{"compound": "rhombohedral Tl2BiInI6", "space_group": "No. 146", "method": "r2SCAN+rVV10", "mean Bader charge (Tl) [e]": 0.63, "mean Bader charge (Bi) [e]": 1.16, "mean Bader charge (In) [e]": 0.68, "mean Bader charge (I) [e]": -0.52}
{"compound": "orthorhombic Cu5As2", "space_group": "No. 72", "method": "DFT-r2SCAN", "mean Bader charge (Cu) [e]": 0.20, "mean Bader charge (As) [e]": -0.51}
{"compound": "hexagonal HoAuIn", "space_group": "No. 189", "method": "DFT-r2SCAN", "mean Bader charge (Ho) [e]": 1.64, "mean Bader charge (Au) [e]": -1.64, "mean Bader charge (In) [e]": 0.00}
{"compound": "hexagonal V2Co12P7", "space_group": "No. 174", "method": "DFT-r2SCAN", "mean Bader charge (V) [e]": 1.25, "mean Bader charge (Co) [e]": 0.15, "mean Bader charge (P) [e]": -0.61}
{"compound": "trigonal HfZr3In2C2", "space_group": "No. 156", "method": "DFT-r2SCAN", "mean Bader charge (Hf) [e]": 1.64, "mean Bader charge (Zr) [e]": 1.59, "mean Bader charge (In) [e]": -0.95, "mean Bader charge (C) [e]": -2.26}
{"compound": "tetragonal Hg2AuInS4", "space_group": "No. 121", "method": "r2SCAN+rVV10", "mean Bader charge (Hg) [e]": 0.58, "mean Bader charge (Au) [e]": 0.19, "mean Bader charge (In) [e]": 1.32, "mean Bader charge (S) [e]": -0.67}
{"compound": "triclinic C12H16Br2O2", "space_group": "No. 2", "method": "r2SCAN+rVV10", "mean Bader charge (C) [e]": 0.13, "mean Bader charge (H) [e]": 0.05, "mean Bader charge (O) [e]": -1.17, "mean Bader charge (Br) [e]": -0.05}
{"compound": "tetragonal PdAuAl2", "space_group": "No. 123", "method": "DFT-r2SCAN", "mean Bader charge (Pd) [e]": -1.81, "mean Bader charge (Au) [e]": -1.81, "mean Bader charge (Al) [e]": 1.81}
{"compound": "PtZn2", "space_group": "Immm", "method": "DFT-r2SCAN", "mean Bader charge (Pt) [e]": -0.92, "mean Bader charge (Zn) [e]": 0.46}
{"compound": "Ba2Cu(BO3)2", "space_group": "C2/m", "method": "r2SCAN+U", "mean Bader charge (Ba) [e]": 1.62, "mean Bader charge (Cu) [e]": 1.17, "mean Bader charge (B) [e]": 2.40, "mean Bader charge (O) [e]": -1.53}
{"compound": "monoclinic C13H10BF2N3", "space_group": "No. 9", "method": "r2SCAN+rVV10", "mean Bader charge (C) [e]": 0.18, "mean Bader charge (H) [e]": 0.13, "mean Bader charge (B) [e]": 2.43, "mean Bader charge (N) [e]": -1.47, "mean Bader charge (F) [e]": -0.86}
{"compound": "tetragonal RhPt3Zn4", "space_group": "No. 123", "method": "DFT-r2SCAN", "mean Bader charge (Rh) [e]": -0.40, "mean Bader charge (Pt) [e]": -0.71, "mean Bader charge (Zn) [e]": 0.63}
{"compound": "tetragonal Ni2PdAl2", "space_group": "No. 127", "method": "DFT-r2SCAN", "mean Bader charge (Ni) [e]": -1.63, "mean Bader charge (Pd) [e]": -0.59, "mean Bader charge (Al) [e]": 1.92}
{"compound": "Ca2PtGa12", "space_group": "P4/mmm", "method": "DFT-r2SCAN", "mean Bader charge (Ca) [e]": 1.39, "mean Bader charge (Pt) [e]": -1.41, "mean Bader charge (Ga) [e]": -0.11}
{"compound": "tetragonal La5Co2Ag", "space_group": "No. 140", "method": "DFT-r2SCAN", "mean Bader charge (La) [e]": 0.90, "mean Bader charge (Co) [e]": -1.51, "mean Bader charge (Ag) [e]": -1.48}
{"compound": "monoclinic K3CuCd2F9", "space_group": "No. 12", "method": "r2SCAN+U", "mean Bader charge (K) [e]": 0.90, "mean Bader charge (Cu) [e]": 1.46, "mean Bader charge (Cd) [e]": 1.49, "mean Bader charge (F) [e]": -0.79}
{"compound": "rhombohedral Nb2VFe3", "space_group": "No. 166", "method": "DFT-r2SCAN", "mean Bader charge (Nb) [e]": 0.70, "mean Bader charge (V) [e]": 0.44, "mean Bader charge (Fe) [e]": -0.61}
{"compound": "triclinic NaTi8O13", "space_group": "No. 1", "method": "r2SCAN+U", "mean Bader charge (Na) [e]": 0.91, "mean Bader charge (Ti) [e]": 2.07, "mean Bader charge (O) [e]": -1.34}
{"compound": "orthorhombic ErRuSi", "space_group": "No. 62", "method": "DFT-r2SCAN", "mean Bader charge (Er) [e]": 1.54, "mean Bader charge (Ru) [e]": -1.26, "mean Bader charge (Si) [e]": -0.28}
{"compound": "monoclinic Au4In2Si", "space_group": "No. 11", "method": "DFT-r2SCAN", "mean Bader charge (Au) [e]": -0.69, "mean Bader charge (In) [e]": 0.77, "mean Bader charge (Si) [e]": 1.21}
{"compound": "monoclinic MgAl2Te2Se2", "space_group": "No. 5", "method": "r2SCAN+rVV10", "mean Bader charge (Mg) [e]": 1.63, "mean Bader charge (Al) [e]": 2.12, "mean Bader charge (Te) [e]": -1.40, "mean Bader charge (Se) [e]": -1.53}
{"compound": "cubic Cr2Co21B6", "space_group": "No. 225", "method": "DFT-r2SCAN", "mean Bader charge (Cr) [e]": 0.87, "mean Bader charge (Co) [e]": 0.05, "mean Bader charge (B) [e]": -0.47}
{"compound": "monoclinic Sr2Pd2Ag3", "space_group": "No. 12", "method": "DFT-r2SCAN", "mean Bader charge (Sr) [e]": 1.34, "mean Bader charge (Pd) [e]": -0.92, "mean Bader charge (Ag) [e]": -0.28}
{"compound": "tetragonal Sm2O2Te", "space_group": "No. 139", "method": "DFT-r2SCAN", "mean Bader charge (Sm) [e]": 2.07, "mean Bader charge (O) [e]": -1.39, "mean Bader charge (Te) [e]": -1.35}